| compound | space group | functional | crystallographic density Dx [g cm⁻³] | decomposition energy (negative if stable) [meV atom⁻¹] | E_coh [eV/atom] |
|---|---|---|---|---|---|
| ZnMnTc2O6 | R3 | DFT (r2SCAN) | 6.34 | 49 | 5.11 |